Calculations on brittle cleavage parallel to the (010) crystallographic plane of hafnia (Pca21, No. 29) (polar orthorhombic structure, axes b < c < a, with a stepped cut in a cell of 5.24 × 10.10 Å) with PBEsol on rescaled r2SCAN geometries (remark: not checked against measurements) yield a relaxed work of separation W_sep for the lowest-energy structure found with r2SCAN (both surfaces combined) of 3.55 J m⁻².